First-principles data

Crystal, System, Functional, Remark, Oxygen K-edge photoabsorption cross section at peak 1 of 2 [Mb], X-ray absorption cross-section σ at the 2nd of 2 O K-edge peaks [Mb]
reduced-density amorphous InGaZnO₄ (ρ = 4.75 g cm⁻³), "O atom (neighbours Ga at 1.80 Å (which has 4 O), Zn at 1.91 Å (4 O), In at 2.10 Å (5 O)), quenched structure 2, no defects, broadening of 1 eV, energy axis shifted so the ZnO peak matches experiment", LAK with a full core hole on r2SCAN geometries, not checked against measurements; a learned potential made the glass, 0.95, 0.44